First-principles data

When orthorhombic barium monosilicide (BaSi) (space group Cmcm) (r2SCAN structure, axes c < a < b) is calculated with r2SCAN + spin-orbit coupling + Boltzmann transport with a constant mean free path (remark: the same calculation in r2SCAN missed its lab check; the mean Hall coefficient's sign depends on the scattering that is assumed; so anisotropic that a polycrystal's value can lie far from the mean), the ordinary RH at 295 K (H ∥ a, low-field limit, negative if electron-like) is -38.6 ×10⁻¹⁰ m³/C, the normal Hall coefficient at 295 K (low field along b, negative for n-type conduction) is 45.5 ×10⁻¹⁰ m³/C, the low-field ordinary Hall coefficient RH at 295 K for B ∥ c is -48.6 ×10⁻¹⁰ m³/C and the ordinary Hall coefficient R0 in the weak-field limit at 295 K, averaged over directions (negative for electron-like carriers) is -13.9 ×10⁻¹⁰ m³/C.